Computed values

Task: estimate the r2SCAN result for indium antimonide (InSb).
Answer: bulk modulus B 43 GPa
Measurements on it find a bulk modulus of 46.6 GPa (293 K).

Task: estimate the r2SCAN+rVV10 result for a (0001)-oriented ordered Ge3Sb1.5As0.5 surface in R3m, #160.
Answer: γ_surf 0.2 J m⁻²